Computed values

When an atomically thin sheet of Ga<sub>3</sub>P<sub>3</sub>H<sub>2</sub> in R3m (2-layer stack) is calculated with LDA (remark: doubtful), the ionization potential (IP) is 2.9 eV. When ScSbSe<sub>2</sub>Te in R3m is calculated with PBE+D3(BJ), the lowest zone-centre optic mode frequency (negative when imaginary) is 52.23 1/cm. We ran LDA on a Ta-on-Hf substitution in C15 HfV<sub>2</sub> in Fd-3m (1/8 substitution) and found that its N(E) within ~0.4 eV of E<sub>F</sub> is 1.923 states/eV per atom. When Sr<sub>2</sub>ZrTiO<sub>6</sub> in P4/m is calculated with PBEsol, the m<sub>e</sub>* is 0.61 m0. We ran optB88-vdW on a (110) slab of Ca<sub>2</sub>Ti<sub>2</sub>MnO<sub>8</sub> in C2/m (10.4 Å thick film) (remark: doubtful: it includes the strain energy of another functional's geometry) and found that its E<sub>surf</sub> is 1.1 J/m^2. When GaAl<sub>2</sub>P<sub>3</sub> in P1 is calculated with PBE, the unit-cell parameter a is 3.886 Å, the lattice parameter b is 6.387 Å and the c-axis length is 10.27 Å. We ran PBEsol+D3 on an atomically thin sheet of As<sub>4</sub>P<sub>3</sub>Br<sub>3</sub> in Cm (1L) and found that its calculated band-gap energy is 0.9 eV. When a (001) slab of ZrNi<sub>4</sub>As<sub>2</sub> in P4<sub>2</sub>/mnm (7.4 Å thick film) is calculated with SevenNet-0 (machine-learned potential), the E<sub>surf</sub> is 1.3 J/m^2. We ran r2SCAN+rVV10 on KNaCu<sub>2</sub>Mo<sub>2</sub>N<sub>4</sub> in P-42m and found that its N(E) within ~0.4 eV of E<sub>F</sub> is 0.521 states/eV per atom. When the (10-10) surface of wurtzite MgTe in P63mc (4.0 Å film) is calculated with PBE, the ionization potential (IP) is 5.7 eV. We ran PBE+D3(BJ) on CdZnCl<sub>2</sub>Br<sub>2</sub> in Cm and found that its m<sub>e</sub>* is 0.32 m0. When a (11-20) slab of CoCu in P-6m2 (8.6 Å thick film) is calculated with PBE, the WF is 3.9 eV. We ran LDA on a thin film exposing the (0001) face of TaMo<sub>4</sub> (approximately 14 Å thick, {111} in cubic notation, with tungsten replacing the outermost molybdenum) and found that its N(E) within ~0.2 eV of E<sub>F</sub> is 0.710 states/eV per atom. When a sheet of PbSiAsSb in R3m (1 layer) is calculated with LDA (remark: doubtful), the electron affinity (EA) is 4.5 eV. We ran r²SCAN on a Cu-on-Au substitution in PtAu in P-6m2 (1/18 substitution) and found that its N(E) within ~0.4 eV of E<sub>F</sub> is 0.511 states/eV per atom. When a thin film exposing the (100) face of YScN<sub>2</sub> (approximately 8 Å thick, {110} in cubic notation, with lanthanum replacing the outermost yttrium) is calculated with r2SCAN+rVV10, the WF is 2.4 eV.